r2SCAN run on B2BaBe2O6 (No. 137) finished: magnetic moment = 0.00 μB/atom
PBE run on CrCsF4 (No. 189) finished: magnetic moment = 0.00 μB/atom